compound & space group & system & method & remark & formation enthalpy [eV] \\
\hline
orthorhombic lanthanum hafnium zirconium oxide (La₂HfZrO₇) & Imma, No. 74 & neutral hafnium vacancy, 44-atom cell, from the pure elements & HSE06 & doubtful: it includes the strain energy of another functional's geometry & 18.37 \\
tetragonal Ga₂SSe₂ & I4₁md, No. 109 & neutral sulfur on the selenium site, 50-atom cell, from the pure elements & r²SCAN & - & -0.24 \\